{"compound": "single Re atom on free-standing monolayer 1H-MoS2 doped with O at both S sites of one column", "method": "HSE06+rVV10 on r²SCAN+rVV10 geometries", "remark": "the same calculation in r2SCAN+rVV10 missed its lab check", "binding energy at the most stable site, relative to the free atom (positive = bound) [eV]": 3.32, "transition-state energy relative to the isolated atom, for passage through the sheet [eV]": -0.21, "energy of the most strongly bound site measured from the adatom state on the pristine sheet [eV]": -2.00, "energy at the top of the pass-through path measured from the adatom state on the pristine monolayer [eV]": 1.11}
{"compound": "R3m-structured InGaZnO4 with 4.9×10²⁰ Nb atoms per cubic centimeter in place of 4% of its Ga atoms", "system": "Ga and Zn in separate layers, periodic neutral dopants, undoped r2SCAN lattice, site symmetry m", "method": "r2SCAN", "remark": "not checked against measurements", "stress-free strain along c [%]": 0.159, "lattice strain ε_⊥c for an unconstrained cell [%]": 0.335, "(Δa/a)/N_dopant [Å³]": 5.64, "calculated lattice-strain component of ΔE_g upon doping [eV]": -0.029}